Simulation summary

crystal	symmetry	functional	computed band-gap energy [eV]
Hf₂Sn₂Te₃SSe₄	P1, triclinic	DFT (PBEsol)	0.5